First-principles data

| compound | symmetry | theory | result |
|---|---|---|---|
| Tl$_2$HgThBr$_6$ | R3 | r²SCAN+SOC | VB spin splitting 46 meV; spin-splitting coefficient α$_{VB}$ 0.39 eV Å; magnitude of the conduction-band spin splitting 170 meV |
| C7H7N5O3 | P-1 | r²SCAN+SOC | VB spin splitting 0.00 meV; spin-splitting coefficient α$_{VB}$ 0.00 eV Å; magnitude of the conduction-band spin splitting 0.00 meV; coefficient α of the linear-in-k spin splitting in the conduction band 0.00 eV Å |
| RbAg$_2$Cd$_2$Cl$_7$ | I4/mmm | r²SCAN+SOC | VB spin splitting 0.00 meV; spin-splitting coefficient α$_{VB}$ 0.00 eV Å; magnitude of the conduction-band spin splitting 0.00 meV; coefficient α of the linear-in-k spin splitting in the conduction band 0.00 eV Å |
| Ca3Sb2 | Pnma | r²SCAN+SOC | VB spin splitting 0.00 meV; spin-splitting coefficient α$_{VB}$ 0.00 eV Å; magnitude of the conduction-band spin splitting 0.00 meV; coefficient α of the linear-in-k spin splitting in the conduction band 0.00 eV Å |